When the Mg(C)–Sn(C) pair in cubic diamond (carbon) (charge +2, spin 1, about C3v symmetry, nucleus: C with 3 C at 1.49 to 1.62 Å, 1 Mg at 1.87 Å and 1 Sn at 2.29 Å, 3.1 Å from the atom with the most spin, mean of 3 alike) is calculated with PBEsol on HSE06 geometries (remark: probably depends on the cell's size), the carbon-13 contact hyperfine coupling is 14.6 MHz, the b(¹³C) (where A∥ = a + 2b) is 8.41 MHz and the ∫(ρ↑ − ρ↓) dV over the atom's Voronoi cell is 0.139 electrons.

We ran DD-PBE0 on HSE06 geometries on the Rh(Si) defect in 4H-carborundum in P6₃mc, No. 186 (4H polytype, charge -2, spin 3/2, on the hexagonal site of Si, about C3v symmetry, nucleus: C with 4 Si at 1.87 to 1.91 Å, 4.79 Å from the atom with the most spin, mean of 3 alike) and found that its carbon-13 contact hyperfine coupling is 3.54 MHz, its b(¹³C) (where A∥ = a + 2b) is 0.45 MHz and its ∫(ρ↑ − ρ↓) dV over the atom's Voronoi cell is 0.012 electrons.